Simulation summary

1. SrCaO2 (P4/mmm): rigid-ion Morse (force field) energy of mixing ΔE_mix (reference states: SrO and CaO, both in space group Fm3̄m) 56.44 meV atom⁻¹